{"formula": "bare Ru(0001)", "case": "reaction Ru(EtCp)2 → C14H17Ru* + H* (by C-H scission; Ru(EtCp)2 = bis(ethylcyclopentadienyl)ruthenium) at a full inhibitor layer of 1-hexene (bound by BuCHCH2 → C6H11* + ½ H2; 4.4 per nm²), less one molecule per cell,, 1.57 nm² cell", "xc": "r2SCAN+rVV10", "remark": "an unconfirmed saddle", "Bader charge on the reacting Ru atom in the transition state [e]": 0.12, "Bader charge on the reacting C atom in the transition state [e]": -0.18, "Bader charge on the reacting H atom in the transition state [e]": -0.05}
{"formula": "disordered RuO2 layer on Ru(0001), with 3.8 OH per nm² (a model of ruthenium's native oxide)", "case": "reaction CoCp2 → C10H9Co* + H* (by C-H scission, and then H2O leaves to the gas, taking the surface's OH with it; CoCp2 = bis(cyclopentadienyl)cobalt), 1.57 nm² cell", "xc": "r2SCAN+rVV10", "remark": "one patch of a glass that a learned potential made", "Bader charge on the reacting Ru atom in the transition state [e]": 1.30, "Bader charge on the reacting O atom in the transition state [e]": -1.14, "Bader charge on the reacting C atom in the transition state [e]": -0.30, "Bader charge on the reacting H atom in the transition state [e]": 0.51}